a shorted capacitor of wurtzite Al0.67Sc0.33N (0001) between Pt(111) electrodes, 8 cation planes thick, ordered alloy with zigzag chains of the rarer cation, fcc Pt strained to fit the film, single domain, with 1/3 O added for each outermost cation at its top interface, polarized away from the top interface by PBEsol with a finer k-mesh on r2SCAN+rVV10 geometries (remark: the same calculation in HSE06 missed its lab check; an interface reacted) → n-type Schottky barrier with polarisation pointing away from the interface 1.26 eV, electron injection barrier at the electrode to which the polarization points 1.89 eV, E_F − E_V at the interface that the polarisation points away from 1.67 eV, p-type Schottky barrier with polarisation pointing towards the interface 1.04 eV